formula, symmetry, case, expt., theory, remark, result
calcium molybdenum oxide (Ca3MoO6), P2_1/c, (111)-oriented surface, -, r2SCAN, -, surface energy γ 1.03 J/m²
nickel boride (Ni7B3), P6_3mc, "(10-10)-oriented surface, ISPIN = 1", -, r2SCAN, -, surface energy γ 2.40 J/m²
CuAu8, I4/mmm, -, -, r2SCAN, -, theoretical density 17.86 g/cc; ΔE vs. competing phases 6 meV/atom; E_coh 3.48 eV atom⁻¹; total DOS at the Fermi energy 0.27 per eV per atom
InNa4O24Sc3Si8, P2, "neutral vacant oxygen site, at the O-rich extreme", -, r2SCAN, -, formation energy 5.22 eV
Tb2Cd7 intermetallic, P-3m1, (11-20)-oriented surface, -, r2SCAN, "on (11−20), O next to Tb, H to Cd and Tb", "Ea(H2O* dissociation, r2SCAN) 0.66 eV; transition-state energy ETS for dissociative adsorption of H2O (r²SCAN) -0.41 eV"
MnPd7 intermetallic, Fm-3m, -, -, r2SCAN, -, formation energy from the elements -0.20 eV atom⁻¹
ZnAl2 intermetallic, P-3m1, -, -, r2SCAN+D4, -, bulk elastic modulus 94 GPa
silver copper aluminum telluride (AgCuAl2Te4), I-4, (101)-oriented surface, -, r2SCAN, -, surface energy γ 0.36 J/m²
zinc indium sulfide (ZnIn2S4), R3m, -, "ZnIn2S4 ((III)a layered polytype, R3m): density 4.38 g/cm³", r2SCAN+rVV10, -, theoretical density 4.42 g/cc; ΔE vs. competing phases 78 meV/atom; E_coh 3.51 eV atom⁻¹
silver mercury indium sulfide (AgHg2InS4), Cm, -, -, HSE06, -, calculated Eg^dir 0.69 eV
gadolinium rhodium telluride (GdRhTe), Pnma, -, -, r2SCAN, -, calculated band gap 0.00 eV
ScNbP, Pnma, interstitial He, -, r2SCAN, in a cell of 24 atoms, binding energy of a single interstitial He atom -2.24 eV; change in cell volume induced by one extra helium atom 4.0 Å^3
Bi23GaGe2O40, P1, -, -, r2SCANh, -, calculated band gap 3.69 eV
niobium tin carbide (Nb15SnC8), Cm, -, -, r2SCAN, -, bulk elastic modulus 217 GPa
manganese titanium oxide (Mn2Ti3O8), C2/m, (111)-oriented surface, -, r2SCAN, -, surface energy γ 0.93 J/m²
monoclinic CuNb2O6, P21/c, (011) surface, -, r2SCAN, -, surface energy γ 0.95 J/m²
samarium gallium carbide (Sm3GaC), Pm-3m, (110)-oriented surface, -, r2SCAN, -, surface energy γ 1.00 J/m²
SbAs3Te6, Cm, -, -, r2SCANh, -, calculated Eg^dir 0.82 eV; calculated SOC-corrected band gap 0.59 eV; theoretical density 5.76 g/cc; ΔE vs. competing phases 20 meV/atom
IrIn3 intermetallic, P4_2/mnm, -, -, r2SCAN+rVV10, -, modulus of rigidity 56 GPa; modulus of elasticity 141 GPa
Zr3Zn2O, P4132, (100) surface, -, r2SCAN, -, surface energy γ 1.75 J/m²
Li3GdBr6, C2, -, -, r2SCAN+rVV10, -, formation energy from the elements -1.87 eV atom⁻¹
Ti8C4N3, C2/m, -, -, r2SCAN, -, bulk elastic modulus 250 GPa
MgPtZn, Cmcm, (131) surface, -, r2SCAN, -, vacuum work function 4.19 eV
CsCl-type LiPd, -, -, -, r2SCAN, -, bulk elastic modulus 82 GPa
titanium silicide (Ti3Si4), Cmcm, (010)-oriented surface, -, r2SCAN, -, surface energy γ 1.38 J/m²
erbium platinum sulfide (Er7PtS5), Cmcm, -, -, r2SCAN, -, theoretical density 9.06 g/cc; ΔE vs. competing phases 2 meV/atom; total DOS at the Fermi energy 0.40 per eV per atom
titanium tantalum nickel carbide (Ti2Ta2Ni2C), I-4m2, -, -, r2SCAN, -, magnetic moment per atom 0.00 μB per atom
La3Ag3Bi4, I-43d, -, -, r2SCAN, -, average volume per atom 28.2 Å³ per atom
rubidium mercury selenide (Rb2Hg3Se4), Ibam, -, -, G0W0 with spin-orbit coupling, -, calculated band gap 2.49 eV
Ti6Sn2As, P-62m, -, -, r2SCAN, -, average volume per atom 17.9 Å³ per atom
As4Ga2MgSi, I-42m, -, -, r2SCANh, -, formation energy from the elements -0.45 eV atom⁻¹
zirconium titanium nitride (ZrTiN2), P4/mmm, -, -, r2SCAN, -, modulus of rigidity 172 GPa; modulus of elasticity 427 GPa